| formula | case | functional | remark | change in zero-point energy on reaction to the separated products [eV] |
|---|---|---|---|---|
| otherwise uncovered silicon (001) surface with 2×1 periodicity | reaction CH(CH3)2* → H* + C3H6(g) (β-hydride elimination; the group's β H atom goes to a surface Si atom that is two bonds from its site) at the two atoms of one dimer (Si-CH(CH3)2 and Si-H), surface supercell of 2.36 nm² | r2SCAN+rVV10 | a state with two lone dangling bonds may have a lower, spin-polarized form | -0.17 |